Relaxed structures from a DFT study of a free-standing 0.82 nm diameter [001] nanowire of HfSi2 (Cmcm); 12 atoms per repeat

They can include metastable forms, forms that only their symmetry keeps from distorting, and reference structures, such as a clean host or a free molecule. Many lattices were held, and may come from another functional.

A wire (4 Hf and 8 Si atoms), relaxed in PBEsol:
12
Lattice="3.6376 0 0 0 19 0 0 -9.5 16.4545" pbc="T F F"
Hf 0.909 5.138 5.607
Si 2.728 3.087 5.765
Si 2.728 7.075 6.143
Si 0.909 3.016 7.284
Si 0.909 6.834 7.824
Hf 2.728 4.869 8.103
Hf 2.728 8.614 8.291
Hf 2.728 1.575 8.468
Si 2.728 6.786 10.097
Si 0.909 5.097 10.268
Si 0.909 1.646 10.425
Si 2.728 3.263 10.453

A wire (4 Hf and 8 Si atoms, spin-polarized), relaxed in r2SCAN:
12
Lattice="3.6376 0 0 0 19 0 0 -9.5 16.4545" pbc="T F F"
Hf 0.909 5.131 5.571
Si 2.728 3.076 5.779
Si 2.728 7.105 6.077
Si 0.909 3.048 7.281
Si 0.909 6.879 7.645
Hf 2.728 4.914 8.131
Hf 2.728 8.574 8.381
Hf 2.728 1.577 8.455
Si 2.728 6.745 10.193
Si 0.909 5.118 10.328
Si 0.909 1.613 10.426
Si 2.728 3.221 10.459
